Simulation summary

- TbScP2 [R-3m]: DFT (r2SCAN) (remark: 4f moments left out) magnetic moment 0.00 μB/atom
- Cd(IO3)2 [Cc]: r2SCAN+rVV10 magnetic moment 0.00 μB/atom
- Ir2TlP2(001) surface [I4/mmm], another cut: r2SCAN+rVV10 surface energy 0.47 J/m2
- Rh4B [Pm-3m]: DFT (PBE) volume 13.3 Å³/atom
- TiS2Cl2 [C2/m]: HSE06+D3 formation energy -1.31 eV/atom
- BaRh2B2 [I4/mmm]: DFT (r2SCAN) density 6.93 g/cm³, cohesive energy 5.64 eV/atom, states at Fermi level 0.22 per eV per atom
- threefold vacancy beside Ti and Sc in HfO2 at Δμ(O) = −1.7 eV: VASP (HSE06 single points, Freysoldt) depth of the first electron 2.17 eV, correlation energy U 0.639 eV, binding energy 1.44 eV
- SrBe2Si2O7 [Pmn21]: DFT (r2SCAN) formation energy -3.13 eV/atom
- BaAuBi [P-6m2]: r2SCAN+rVV10 magnetic moment 0.00 μB/atom
- YMo2 [Fd-3m]: DFT (PBE) magnetic moment 0.00 μB/atom
- SmNi2Si2 [I4/mmm]: DFT (r2SCAN) density 7.06 g/cm³, energy above competing phases -70 meV/atom, states at Fermi level 0.61 per eV per atom
- SrThI6 [P-31c], interstitial H: the study of a defect (r2SCAN+rVV10, against HSE06's band edges, with one trapped carrier's self-interaction removed) defect's formation energy in mid-gap, under the growth that favours it 2.00 eV